[r2SCAN+rVV10] bare Co(0001), C atom (bonded to 3 H and C; 3.8 Å above the adsorbate-free surface's top heavy atom) of intact adsorbed AlEt3, coverage 1.19 per nm² (remark: partly dissociated, with a bond stretched by over 18%; at best metastable, as a reacted form is lower): length of the shortest carbon–hydrogen bond = 1.09 angstrom, C-H bond length (max) = 1.10 angstrom, d_C-C = 1.53 angstrom
[rev-vdW-DF2] hydroxylated monoclinic HfO2(-111), with 2.3 terminal OH and 2.3 bridging OH per nm², band of the bend of OH bonded to two Hf (the 3rd highest in wavenumber of 3 such; one mode per cell) at the reacting site after the step O-H* + HfBr4 → O-HfBr3* + HBr, 1.3 nm² cell (remark: not checked against measurements; the product may have lower forms): surface-normal component of the infrared intensity per cell = 62 km/mol